Simulation summary

* gas-phase dissociative electron attachment e⁻ + ZnMe(NCO) → ZnMe⁻ + NCO: CCSD(T)//ωB97X-D3(BJ) (remark: not checked against measurements) thermodynamic energy threshold E_thr at 0 K 3.92 eV